First-principles data

SnWO5 (Amm2), +2% biaxial strain in the (010) plane by DFT-PBEsol -> strain normal to the (010) plane -1.056 %
Bi2BrICl4, sheet, +1% biaxial strain in its plane by HSE06@PBE -> calculated band gap 3.85 eV
CuAl5 (P4/mmm) by DFT (r2SCAN) -> density of states within about 0.2 eV of the Fermi level 0.352 states/eV per atom
LiPF4 (P-43m) by HSE06@PBE -> calculated smallest direct gap 4.809 eV
L12 LiAl3, -0.75% axial strain in the [111] direction by CHGNet 0.3.0 (machine-learned potential) -> energy relative to the unstrained cell 0.186 meV/atom, uniaxial stress, positive in tension -0.505 GPa
LaYTi2Se6 (Fm-3m) by SevenNet-0 (machine-learned potential) -> lowest optical phonon at the zone centre (negative if imaginary) -107.0 cm⁻¹
Ge5Sn3 (P3m1) by PET-OMat-S (machine-learned potential) -> volume 28.5 Å³/atom
HfTiN2 (P-6m2), sheared by +0.75% between the [11-20] and [1-100] axes by DFT-PBEsol -> density of states within about 0.2 eV of the Fermi level 0.273 states/eV per atom, energy relative to the unstrained cell 0.347 meV/atom, shear stress 1.442 GPa
HfZrTiN3 (P3m1), +1% biaxial (0001) strain at constant perpendicular cell length by vdW-DF-C09 -> density of states within about 0.2 eV of the Fermi level 0.341 states/eV per atom
SnPtTe4, 2D sheet by SCAN -> ionization potential 4.97 eV
Hg3SSeTe (P3m1), +1.6% biaxial strain in the (0001) plane by DFT-PBE -> calculated band gap 0.00 eV
CaAuAs (P63/mmc), (10-10) plane strained biaxially by -1% by vdW-DF-cx -> volume 22.0 Å³/atom
CuBrCl, 2D sheet by DFT (r2SCAN) -> ionization potential 6.71 eV
AlBiO3 (R-3), (0001) plane strained biaxially by +1.2% by MACE-MPA-0+D3(BJ) (machine-learned potential) -> energy relative to the unstrained cell 2.056 meV/atom, mean in-plane stress, positive in tension 1.995 GPa
Li3Pd (I4/mmm), on the lattice of Li3In by DFT-PBE -> density of states within about 0.2 eV of the Fermi level 0.317 states/eV per atom, mean Fermi velocity 6.489 10⁵ m/s, elastic constant C11 11.88 GPa, elastic constant C12 17.06 GPa, elastic constant C13 7.38 GPa, elastic constant C33 17.58 GPa
Y6ScInN8 (C2/m), +3% axial strain in the [100] direction by DFT (r2SCAN) -> lattice constant a 22.91 Å, lattice constant b 3.396 Å, lattice constant c 5.902 Å, density 5.854 g/cm³, mean distance to the nearest neighbour 2.401 Å, shortest distance from Y to its first shell of neighbours 2.390 Å